molybdenum film growth reaction MoO₂Cl₂(g) + 3 CH₃OH(g) → Mo(s) + 3 HCHO(g) + 2 HCl(g) + 2 H₂O(g) by r2SCAN+rVV10//rev-vdW-DF2 (remark: this method missed its lab check, putting depositions too far uphill) -> electronic reaction energy 4.31 eV, reaction free energy with each gas at 1 bar (200 °C) 1.96 eV, reaction free energy with each gas at 1 bar (300 °C) 1.56 eV, reaction free energy with each gas at 1 bar (400 °C) 1.16 eV